Task: estimate the HSE06 result for C on O's site next to Ti on Hf's site in HfZrO4 [Pc] (polar orthorhombic phase, Hf and Zr in alternate (001) planes, charge -1, spin 1/2, on the O site with 2 Hf and 1 Zr at a mean 2.11 Å, about C1 symmetry, nucleus: Zr with 6 O at 2.03 to 2.32 Å and 1 C at 2.27 Å, 2.27 Å from the atom with the most spin) (remark: hardly checked against measurements for such a metal; this charge is never the stable one; the isotropic part is numerically unsure by about 3 MHz; the isotropic part lacks core polarization).
Answer: isotropic ⁹¹Zr HFCC -0.94 MHz

Task: estimate the G0W0@ωB97X-D3(BJ)//ωB97X-D3(BJ) result for gaseous GeCl3(NC4H8) (name: trichloro(pyrrolidino)germane).
Answer: BE of occupied level 13 (levels counted from the highest, degeneracies grouped) 15.5 eV, BE of occupied level 14 (levels counted from the highest, degeneracies grouped) 16.3 eV, BE of occupied level 15 (levels counted from the highest, degeneracies grouped) 17.0 eV, BE of occupied level 16 (levels counted from the highest, degeneracies grouped) 18.3 eV and BE of occupied level 17 (levels counted from the highest, degeneracies grouped) 19.8 eV

Task: estimate the PW6B95-D3(BJ)//ωB97X-D3(BJ) result for the product complex of the gas-phase protolysis Ni(CH2CHCH2)Cp + (CH3)3CNH2 → Ni((CH3)3CNH)Cp + CH3CHCH2 (spin singlet) (remark: not checked against measurements).
Answer: enthalpy minus the summed enthalpies of the isolated reactants, all at 298 K 34.5 kJ/mol

Q: What does r2SCAN+rVV10 give for the band of the C-H stretch of CH3 bonded to three Mo (the lower in wavenumber of 2 such; one mode per cell) at the reacting site after the step Pt(MeCp)Me3 → Pt(MeCp)Me2* + Me* on uncovered (110) face of molybdenum (cell area 1.1 nm²) (remark: such values missed their lab check in r2SCAN+rVV10; other bonds also changed, which the equation doesn't show; the product may have lower forms)?
A: The harmonic frequency is 2665 cm⁻¹, the anharmonic wavenumber estimated from a Morse potential is 2516 cm⁻¹ and the vibrational wavenumber in the harmonic approximation with hydrogen exchanged for deuterium is 1925 cm⁻¹.

Task: estimate the r2SCAN+rVV10 on r2SCAN geometries result for a-SiOₓ, x = 1.5, with a single Y interstitial (in the 0 charge state, mean over the most stable site of each cell) (remark: not checked against measurements; the glass is a bond-switching model).
Answer: formation energy in the Y-rich limit (bulk Y reference) 0.13 eV and formation energy with μ_Y set to the energy of an isolated Y atom -4.20 eV

Task: estimate the HSE06 on r2SCAN+rVV10 geometries result for (Be, Ge)-codoped w-AlN with Be on 12.5% and Ge on 12.5% of cation sites (fully relaxed Al36Be6Ge6N48 supercell, one special quasi-random structure) (remark: this method missed its lab check).
Answer: calculated energy band gap (counting any defect levels) 4.28 eV

Task: estimate the r2SCAN result for an O atom (bonded to 3 In and 1 Zn at 2.06 to 2.33 Å) in In-Ga-Zn oxide (amorphous, 2:3:1 metal atomic ratio) (quenched, defect-free, sample ID 4) (remark: such values missed their lab check; a learned potential made the glass).
Answer: nuclear quadrupole coupling constant C_Q of ¹⁷O 2.61 MHz and electric-field-gradient (EFG) asymmetry η 0.76

Task: estimate the transition-state theory with Eckart tunneling on PW6B95-D3(BJ)//ωB97X-D3(BJ) result for the gas-phase ligand transfer SiH[N(CH3)2]3 + SiH2Cl2 → SiCl[N(CH3)2]3 + SiH3Cl (remark: not checked against measurements; part of the path wasn't followed, so the barrier may be higher).
Answer: log10 of the bimolecular rate constant in cm³/(molecule·s) at 100 °C (high-pressure limit) -31.4, log10 of the bimolecular rate constant in cm³/(molecule·s) at 200 °C (high-pressure limit) -28.0, log10 of the bimolecular rate constant in cm³/(molecule·s) at 300 °C (high-pressure limit) -25.8 and log10 of the bimolecular rate constant in cm³/(molecule·s) at 400 °C (high-pressure limit) -24.2

Q: What does optB88-vdW//rev-vdW-DF2 give for Ni(CO)4* → Ni(CO)3* + CO* on the (110) face of NiAl, Al/Ni-terminated, with 4.3 CO nm⁻² preadsorbed (surface cell area 0.94 nm²) (remark: the same calculation in rev-vdW-DF2 missed its lab check on clean surfaces' barriers; any barrier to entering the layer is left out)?
A: The ETS − E(gas-phase reactant) is -1.38 eV.

Task: estimate the DD-PBE0 on HSE06 geometries result for a F dopant on an O site adjacent to an In dopant on a Sn site (FO–InSn) in rutile SnO2 [P42/mnm] (charge +1, spin 1/2, about Cs symmetry, nucleus: Sn with 6 O at 2.00 to 2.17 Å, 2.17 Å from the atom with the most spin).
Answer: Voronoi spin population of the atom -0.006 electrons

Task: estimate the HSE06 ΔSCF on r2SCAN+rVV10 geometries result for a surface O atom (bonded to 2 Ta, and to Hf of the adsorbate; 2.9 Å below the adsorbate-free surface's top heavy atom) beside intact adsorbed HfCl4 on non-crystalline Ta2O5 carrying 4.7 OH per nm² of surface (coverage = 0.79/nm2) (remark: its lab check passed, but had no case like this; one small patch, and a learned potential made the glass; the surface is metastable, as it has a lower form).
Answer: O 1s BE (vs. E_vac of the adsorbate-free surface, one-point calibration to experiment) 535.74 eV and O 1s CLS relative to the substrate component 0.42 eV

Task: estimate the HSE06 on r2SCAN+rVV10 geometries result for polar orthorhombic (Pca21) Hf0.25Zr0.75O2 with Ge on 3.12% of the cation sites (stress-free, one quasi-random Zr24Hf7GeO64 cell, uniform polarization reversal through the tetragonal structure).
Answer: calculated energy band gap (at the transition state) 5.82 eV

Q: What does rev-vdW-DF2 give for Nb_4/α-cristobalite SiO2(101) with 4.9 single Si–OH groups per nm² (adsorption only, no surface reaction) (remark: the same calculation in r2SCAN+rVV10 missed its lab check; may include a change of the surface itself; rests on an intact structure that is metastable against reacting with the surface; a lower structure may have been missed; the heaped form may be barely stable, or a saddle)?
A: The relative energy of the upright or heaped isomer with respect to the flat-lying isomer is 0.43 eV.

Task: estimate the DD-r2SCAN result for a B dopant on a Be site adjacent to a vacancy on the Be sublattice (BBe–VBe) in bromellite (BeO) (minimum-energy configuration at every charge state) (remark: not checked against measurements).
Answer: trap level Et − Ev (0/−) 3.11 eV, ∂(ε(0/-1) − E_VBM)/∂P 5 meV/GPa and pressure dependence of the (0/-1) level depth below EC, d(EC − ET)/dP 46 meV/GPa

Q: What does HSE06 give for a B dopant on a Te site (BTe) in Mg3CdTe4 [P-43m] (ordered alloy) (remark: spin-orbit coupling matters here, and is left out; the host's gap may be too narrow)?
A: The trap level Et − Ev (−/2−) is 2.28 eV and the trap depth Ec − Et (−/2−) is 0.47 eV.

Q: What does PBEsol give for a C dopant on a S site (CS) in 2H-WS2 (2H polytype, at the measured lattice, charge -1, C3v symmetry, local vibrational mode: the 2nd highest of 2)?
A: The harmonic vibrational frequency is 611 cm⁻¹.

Task: estimate the RPBE on rescaled r2SCAN geometries result for a free-standing 1.28 nm thick (100) film of NiSi [Pnma] (20 atomic layers, both faces Si-terminated and cut 0.87 Å above the next Ni layer, with 5.4 Cl atoms/nm² adsorbed in an ordered layer on the top face, 300 K, current along [001]) (remark: not checked against measurements).
Answer: Sharvin conductance per width GSh/W at a Fermi-level offset of -0.2 eV 5.40 G₀/nm, Sharvin conductance per width GSh/W at a Fermi-level offset of -0.1 eV 5.02 G₀/nm, Sharvin conductance per width GSh/W at a Fermi-level offset of +0.1 eV 5.48 G₀/nm and Sharvin conductance per width GSh/W at a Fermi-level offset of +0.2 eV 6.22 G₀/nm

Q: What does binary-encounter-Bethe (BEB) theory on Hartree-Fock orbitals with an ωB97M-V threshold give for gaseous Si(SH)2 (name: bis(sulfanyl)silicon) (remark: this method missed its lab check)?
A: The maximum total ionisation cross section by electron impact is 11.4 Å².

Q: What does r2SCAN give for Ga-site Mg with added H close to the a-HfO2/a-InGaZnO4 interface (3.1 Å from interface 1 on the amorphous InGaZnO4 side) (remark: one site in one model; includes a wider rearrangement of the stack; not checked against measurements)?
A: The binding energy of H relative to interstitial H at 5.8 Å into the amorphous InGaZnO4, positive for bound, EF at the a-InGaZnO4 midgap is 0.33 eV and the Eb (positive if bound) vs. interstitial H 5.8 Å into amorphous InGaZnO4, EF at the conduction band minimum of amorphous InGaZnO4 is 0.33 eV.

Task: estimate the ωB97M-V/C-PCM//B3LYP-D4 result for Si–N bond cleavage by H3PO4 together with H3O⁺ in the silicon nitride cluster model Si(NH2)F2-N(SiH3)2 in aqueous solution (3 additional explicit water molecules, 1 M preassociated etchant, associative pathway) (remark: this method missed its lab check; the change with temperature is unreliable; probably overstates the barrier, as another protonated group would leave first; ωB97M-V's Si-N barriers are far below those from measured etch rates).
Answer: per-bond log10 TST rate (rate in s⁻¹) for 1 M preassociated etchant at T = 80 °C 7.8 and per-bond log10 TST rate (rate in s⁻¹) for 1 M preassociated etchant at T = 160 °C 8.0

Task: estimate the harmonic transition-state theory on RPBE//rev-vdW-DF2 result for the reaction Cu(hfac)(vtms)* + H* → Cu(vtms)* + Hhfac* on Al/Cu-terminated θ-CuAl2(101) (Hhfac: hexafluoroacetylacetone (enol), hfac: hexafluoroacetylacetonate, vtms: vinyltrimethylsilane, SiC5H12) (remark: only an estimate, as no saddle converged).
Answer: log10(kf/s⁻¹) at 200 °C, per site at unit coverages 3.0, log10(kf/s⁻¹) at 300 °C, per site at unit coverages 4.8, log10(kf/s⁻¹) at 400 °C, per site at unit coverages 6.1 and log10 kb (s⁻¹ per site, unit coverages) at 300 °C 5.2

Task: estimate the dielectric-dependent r2SCAN hybrid on r2SCAN geometries result for Cd on B's site at the B core of the 30° Shockley partial in BAs [F-43m] (Burgers vector 1/6⟨112⟩, line along ⟨110⟩, glide plane (111), core structure: glide set, with its core atoms paired along the line, one defect per 13.5 Å of line) (remark: the same calculation in r2SCAN missed its lab check in Si; includes the potential of a charged line, which depends on the cell).
Answer: binding energy to the dislocation in charge state -1 (positive = attractive) 1.04 eV

Task: estimate the HSE06 ΔSCF on r2SCAN+rVV10 geometries result for a C atom (in C4H13N2Si; bonded to 3 H and N; one of 4 alike) of the adsorbed product of the step O-H* + SiH(NMe2)3 → O-SiH(NMe2)2* + HNMe2 on hydroxylated m-HfO2(-111) with 2.3 terminal OH, 2.3 bridging OH and 2.3 H2O per nm² (coverage = 0.76/nm2) (remark: not checked against measurements; the product may have lower forms).
Answer: ΔBE(C 1s) vs. C bonded to 3 H and N in SiH(NMe2)3(g) -0.82 eV

Task: estimate the r2SCAN result for an O atom (bonded to 1 Ga and 3 Zn; 3.33 Å from the defect) at interstitial H (charge +1; as a hydroxyl; nearest metals Zn at 2.5 Å, Ga at 2.5 Å, Ga at 2.5 Å, Ga at 2.6 Å and Zn at 2.8 Å) in amorphous Ga-Zn-O with Ga:Zn = 1:1 (remark: not checked against measurements; a learned potential made the glass; includes a lasting rearrangement of the glass; without the cell's charged background, about 0.2 eV higher per unit of positive charge; with the core hole its sign may differ).
Answer: initial-state contribution to the O 1s binding energy shift from the average over O atoms in the defect-free film -0.04 eV and defect-induced initial-state shift in the O 1s binding energy of the same atom -0.06 eV